Formula	Space group	Case	Theory	Remark	Result
SrPt₂GaAl	I4̄m2, #119	-	DFT-HSE06	-	calculated band gap 0.00 eV
zinc gallium selenide (ZnGa₂Se₄)	R3m, #160	-	rev-vdW-DF2	-	energy of formation -0.50 eV per atom
BaSrAu₂Sn	C2, #5	Imm2 order with 100% unlike pairs	DFT-PBEsol	-	volume 28.0 Å³ per atom
Pd₄NiCuSn₂	Pmmm, #47	+1.5% shear strain between [010] and [001]	DFT-r2SCAN	without LO-TO splitting	top optical phonon 217 cm⁻¹
Mo₅Pd	Cmmm, #65	-	DFT-r2SCAN	-	density of states within about 0.2 eV of the Fermi level 0.867 states/eV per atom
GeCl₃	R3̄, #148	-	r²SCAN+D3(BJ)	-	median energy of the optical transitions 9.176 eV
C₆H₄BrAsO₂	P1, #1	at 2 GPa	MACE-MPA-0+D3(BJ) (machine-learned potential)	-	volume 12.8 Å³ per atom
MgSn5O6	P4mm	at 3 GPa	vdW-DF	-	calculated smallest direct gap 1.588 eV